Computed values

[r2SCAN+rVV10//rev-vdW-DF2] H2* + O* → OH* + H* on Mo3Si (110), Si-terminated surface (remark: the same calculation in rev-vdW-DF2 missed its lab check): activation barrier from the separately adsorbed reactants = 0.50 eV
[HSE06-D3(BJ)//r2SCAN+rVV10] chlorinated rutile TiO2(110), with 2.6 terminal Cl and 2.6 bridging Cl per nm², etch step *TiCl + *O + HF(g) + HF(g) → *TiCl-F + *O-H + HF(g) (HF splitting its H-F bond over TiCl and O, with a second HF as the proton's relay), 1.15 nm² cell (remark: not checked against measurements; includes the strain of a crowded layer; sensitive to the slab's thickness): co-adsorption energy of both molecules before reaction (negative if bound) = -1.27 eV
[r2SCAN+rVV10] monoclinic (P21/c) ZrO2 with Be on 6.25% of the cation sites and compensating vacancies on 3.12% of the O sites, stress-free, one quasi-random Zr30Be2O62 cell: mean Born effective charge of Be = 1.99 e, mean Born effective charge of Zr = 5.22 e, mean Born effective charge of O = -2.59 e
[r2SCAN molecular dynamics] fluorinated monoclinic HfO2(-111) surface with 18.3 F atoms per nm², one impact of a neutral 25 eV Ar atom, incident along the normal, aimed at a point 0.1 Å from the highest atom, which is F, on a line that passes 0.08 Å from F 1.8 Å above the top and 0.69 Å from Hf at the top, slab at 0 K, depths below the host's highest atom, negative above it (remark: the total energy wasn't well conserved; one trajectory, not a mean): kinetic energy of the projectile (at 97.9 fs) = 0.37 eV
[PBEsol + Boltzmann transport with a constant relaxation time] BaSi2 (P6/mmm), r2SCAN structure (remark: the same calculation in r2SCAN missed its lab check on Hall coefficients for a constant mean free path; the lattice has imaginary phonons at 295 K in one or more functionals; so anisotropic that a polycrystal's value can lie far from the mean): ordinary weak-field Hall coefficient at 295 K (negative if electron-like) (field along a) = -1.09 ×10⁻¹⁰ m³/C, ordinary weak-field Hall coefficient at 295 K (negative if electron-like) (field along c) = -0.692 ×10⁻¹⁰ m³/C, ordinary weak-field Hall coefficient at 295 K (negative if electron-like) (averaged over directions) = -0.958 ×10⁻¹⁰ m³/C
[transition-state theory on rev-vdW-DF2//r2SCAN+rVV10] amorphous Ta2O5 with 4.7 OH/nm², bis(dimethylamino)dimethylsilane adsorbed, 1.27 nm² cell, gas at 10 Pa (remark: not checked against measurements; one patch of a glass that a learned potential made; the slab has a lower form): log10 of the equilibrium fractional coverage by the intact molecule, ignoring reactions (250 °C) = -4.7
[LDA on r2SCAN+rVV10 geometries] Fe in place of Ti paired with a vacancy of O at the 180° domain wall on (100) in tetragonal PbTiO3, with a and b clamped to SrTiO3, charge +1, defect at (0.5, 0.5, 0.5) and (0.5, 0.5, 0) of the non-polar parent's cell, one defect per 65 Å² of wall (remark: not checked against measurements; the defect partly reverses its neighbours; uncorrected for its images' field, which can attract the wall): binding energy to the wall (positive if they attract) = 0.190 eV, size of its energy difference between the two domains = 0.104 eV
[rev-vdW-DF2] surface reaction cyclo[C(CH3)CH2CH2CH2CH](ads) → cyclo[C(CH3)CH2CH2CHCH](ads) + H(ads) on Ru(0001) (remark: not checked against measurements): reaction energy (each species adsorbed separately) = -0.43 eV
[r2SCAN+rVV10] bare GaAs(001)c(4×4)α slab, reaction Al(CH3)3(g) → Al(CH3)2* + CH3* (dissociative adsorption; Al(CH3)2 goes to the As atom and CH3 to the Ga atom) at the two atoms of one dimer (bare Ga and bare As), the dimer is the middle one of its block, 1.28 nm² cell (remark: this method missed its lab check on barriers): activation barrier (from the adsorbed state) = 0.05 eV, transition-state energy (relative to the separated reactants) = -0.92 eV, reverse barrier = 0.34 eV, overall barrier (largest rise from any state to a later one) = 0.05 eV
[r2SCAN-D4/SMD//B3LYP-D4] aqueous reaction of water with the SiGe model cluster Si(SiH3)2(OH)-GeH3 that breaks the Si–Ge bond, 3 further explicit waters, in pure water, direct path with no adduct (remark: this method missed its lab check; the change with temperature is unreliable; ωB97M-V's barriers for Ge and SiGe are far above those from measured etch rates): log10 of the Eyring rate per bond in s⁻¹ (80 °C, in pure water) = 1.9, log10 of the Eyring rate per bond in s⁻¹ (160 °C, in pure water) = 2.4
[PBEsol + Boltzmann transport] CaCo2Si2 (I4/mmm) (remark: the same calculation in r2SCAN missed its lab check): phonon-limited resistivity at 295 K (along a) = 13.8 μΩ cm, phonon-limited resistivity at 295 K (along c) = 8.56 μΩ cm, phonon-limited resistivity at 295 K (averaged over directions) = 11.5 μΩ cm
[LAK + Boltzmann transport with a constant mean free path] hexagonal LuNi4B (No. 191), r2SCAN structure (remark: the same calculation in r2SCAN missed its lab check; so anisotropic that a polycrystal's value can lie far from the mean): apparent carrier density from the size of the mean Hall coefficient at 295 K = 19.9 ×10²² cm⁻³, Hall mobility at 295 K per nm of mean free path = 0.210 cm²/(V s)
[r2SCAN + Boltzmann transport with a constant mean free path] monoclinic La3RuI3 (No. 11), r2SCAN structure, axes b < a < c (remark: this method missed its lab check; without dispersion, so weakly bound layers or chains may lie too far apart; its Fermi surface is small, so slight doping could change this greatly; it has a gap, or nearly one, in some functional, so may be no metal; so anisotropic that a polycrystal's value can lie far from the mean): ordinary weak-field Hall coefficient at 295 K (negative if electron-like) (averaged over directions) = 427 ×10⁻¹⁰ m³/C
[HSE06 on r2SCAN+rVV10 geometries] zinc-blende-type AlN alloyed with B at a cation fraction of 12.5%, stress-free, one quasi-random Al42B6N48 cell (remark: not checked against measurements): highest filled level relative to the wurtzite phase's (aligned at the anions) = -0.15 eV, lowest empty level relative to the wurtzite phase's (aligned at the anions) = -1.48 eV
[detailed balance with unit sticking on rev-vdW-DF2] POF3* on Co(0001) (remark: this method missed its lab check on binding energies; some starts fell apart, so it may be short-lived): log10 of the desorption rate constant in s⁻¹ (200 °C) = 12.6, log10 of the desorption rate constant in s⁻¹ (300 °C) = 13.0, log10 of the desorption rate constant in s⁻¹ (400 °C) = 13.3
[LAK on r2SCAN geometries] amorphous InGaZnO4, O atom (bonded to 2 Ga and 1 Zn; 3.65 Å from the defect) at an O vacancy (charge 0; the missing O was bonded to 1 In and 2 Zn; nearest metals Zn at 1.9 Å, In at 1.9 Å, Zn at 2.3 Å, Ga at 2.8 Å and Ga at 3.0 Å) (remark: such values missed their lab check; a learned potential made the glass): quadrupole coupling C_Q of ¹⁷O = 5.79 MHz
[r2SCAN ΔSCF on HSE06 geometries] SiO2 on (001)-oriented Si0.75Ge0.25 strained to match the silicon lattice, O atom (bonded to 2 Si at 1.63 to 1.64 Å with an angle of 132°; 2.5 Å from the defect's centre; 2.8 Å into the amorphous SiO2 from the interface) at an O vacancy (charge 0; 2.7 Å into the amorphous SiO2 from the interface) in a stack (remark: atoms' shifts narrowly missed their lab check; one small model of the interface; the alloy is an ordered stand-in): core-level O 1s binding-energy shift (relative to the mean line inside the amorphous SiO2 without the defect) = -0.49 eV
[harmonic transition-state theory on RPBE//rev-vdW-DF2] the reaction Ni(tmeda)* → Ni* + tmeda* on Si-terminated NiSi2(111), tmeda: tetramethylethylenediamine: log10 of the forward rate constant in s⁻¹ (200 °C) = 9.1, log10 of the forward rate constant in s⁻¹ (300 °C) = 9.7, log10 of the forward rate constant in s⁻¹ (400 °C) = 10.2, log10 of the backward rate constant in s⁻¹ (300 °C, per site at unit coverages) = 12.1
[r2SCAN] In-Ga-Zn oxide (amorphous, 5:1:3 metal atomic ratio), O atom (bonded to 1 In and 3 Zn; 2.95 Å from the defect) at interstitial H (charge -1; as H on metal; nearest metals Zn at 1.6 Å, Zn at 1.7 Å, Zn at 2.9 Å, In at 2.9 Å and Ga at 3.0 Å) (remark: not checked against measurements; a learned potential made the glass; usually not the lowest form at this charge; without the cell's charged background, about 0.2 eV higher per unit of positive charge; with the core hole its sign may differ): initial-state O 1s binding-energy shift (relative to its element's mean in the defect-free film) = 0.09 eV, initial-state O 1s binding-energy shift (relative to the same atom without the defect) = -0.05 eV
[r2SCAN+rVV10] Si(100)-(2×1), with one Cl on each dimer atom, Mo(CO)6 adsorbed, 1.18 nm² cell: change in the cell's dipole moment on adsorption (positive if its positive end points outward) = 0.00 e Å, zero-point correction to the adsorption energy = 0.01 eV, harmonic entropy of adsorption (250 °C, 1 bar) = -161 J/(mol K)
[ωB97X-D3(BJ)] gaseous Hf(OiPr)2⁺, doublet, cation of: diisopropoxohafnium: Hf-O distance (center to ligand) = 1.842 Å, O-Hf-O angle = 113 degrees
[detailed balance with unit sticking on optB88-vdW//rev-vdW-DF2] SiH3F adsorbed on Si-terminated TiSi2(111) (Strukturbericht C54) (remark: the same calculation in rev-vdW-DF2 missed its lab check on binding energies; some starts fell apart, so it may be short-lived): log10 of the desorption rate constant in s⁻¹ (200 °C) = 11.9, log10 of the desorption rate constant in s⁻¹ (300 °C) = 12.5, log10 of the desorption rate constant in s⁻¹ (400 °C) = 12.9
[B2GP-PLYP-D3(BJ)//ωB97X-D3(BJ)] the gas-phase ion-pair formation e⁻ + NHBr → NBr⁺ + H⁻ + e⁻ (remark: not checked against measurements; spin-contaminated): thermochemical threshold energy at 0 K = 13.44 eV
[HSE06] Lu,Nb-codoped polar orthorhombic HfO2 (Pca2₁) with 12.5% Lu and 12.5% Nb on the cation sites, stress-free, one quasi-random Hf24Lu4Nb4O64 cell, single domain, axis 1 the long one and 3 along the polarization as counted from fluorite (remark: not checked against measurements): piezoelectric constant e33 = -1.48 C/m², piezoelectric constant e31 = -2.56 C/m², piezoelectric constant e32 = -1.72 C/m², piezoelectric constant e15 = -0.44 C/m², piezoelectric constant e24 = 0.63 C/m²
[B3LYP-D4/C-PCM] the first transition state in the aqueous cleavage of the Si-N bond of Si(NH2)2(OH)-NHSiH3 (a cluster model of silicon nitride) by HCl, 3 further explicit waters, etchant at 1 mol/L, its parts already together, associative path; at this point: Si-O forms and 3 H transfers: Si-N distance (bond to the leaving group) = 1.732 Å, magnitude of the imaginary frequency = 424 cm-1, Si-O distance (forming bond) = 1.830 Å, angle between the forming bond and the bond to the leaving group = 91 degrees
[HSE06 on r2SCAN geometries] In-Ga-Zn oxide (amorphous, 4:2:3 metal atomic ratio), O atom (bonded to 3 In and 1 Zn; 3.16 Å from the defect) at an O vacancy holding one H (charge +1; as H on metal; the missing O was bonded to 3 In; nearest metals In at 2.0 Å, In at 2.2 Å, In at 2.2 Å, Ga at 3.0 Å and Zn at 3.1 Å) (remark: such values missed their lab check; a learned potential made the glass): quadrupole coupling C_Q of ¹⁷O = -4.00 MHz
[r2SCAN+rVV10] tetragonal (P42/nmc) HfO2 co-doped with 12.5 at.% In and 12.5 at.% Nb (cation basis), stress-free, one quasi-random Hf24In4Nb4O64 cell (remark: this method missed its lab check; the tetragonal cell is distorted, and is tetragonal only on average): mean static permittivity (at fixed strain) = 43.3, lowest principal static permittivity (at fixed strain) = 18.2, middle principal static permittivity (at fixed strain) = 50.5, highest principal static permittivity (at fixed strain) = 61.2
[LAK + Landauer transport] C interstitial at the Σ3 (112)[1-10] symmetric tilt grain boundary of CsCl-type RuAl, 1.15 solute atoms per nm² (remark: the same calculation in r2SCAN missed its lab check on pure metals' clean boundaries): specific resistance added to the clean boundary's = 0.061 fΩ m², specific resistance = 0.759 fΩ m², mean electron reflection probability = 50.8 %, Landauer conductance per area = 0.6699 ×10¹⁵ S/m²
[PBEsol on r2SCAN geometries] In substituting for Ta in amorphous Ta4N5, mean over sites (remark: not checked against measurements; a learned potential made the glass): substitution energy (against bulk In and bulk Ta) = 3.26 eV
[r2SCAN-D4/SMD//B3LYP-D4] aqueous cleavage of the Ge-Ge bond of GeH2(GeH3)-GeH3 (a cluster model of germanium) by F⁻ with NH4⁺, 3 further explicit waters, etchant at 1 mol/L, its parts already together, direct path with no adduct (remark: this method missed its lab check; the change with temperature is unreliable; ωB97M-V's barriers for Ge and SiGe are far above those from measured etch rates): log10 of the Eyring rate per bond in s⁻¹ (80 °C, 1 mol/L of preassociated etchant) = -10.5
[HSE06-D3(BJ)//r2SCAN+rVV10] amorphous Si3N4 with surface densities of 4.3 NH2 and 4.3 NH per nm², tricarbonyl(cycloheptatriene)molybdenum adsorbed on a full inhibitor layer of acetylacetone (enol) (bound by Hacac + NH2* → C5H7O2* + NH3; 3.4 per nm²), 1.16 nm² cell (remark: not checked against measurements; one patch of a glass that a learned potential made; the slab has a lower form): molecular adsorption energy (negative if bound) = -0.65 eV
[r2SCAN+rVV10] AlN (wurtzite), In content 16.7% of cation sites, (0001) film at -2% biaxial strain, one quasi-random Al40In8N48 cell, single domain (remark: not checked against measurements): elastic constant C11 = 398 GPa, elastic constant C12 = 163 GPa, elastic constant C13 = 111 GPa, elastic constant C33 = 412 GPa, elastic constant C44 = 97 GPa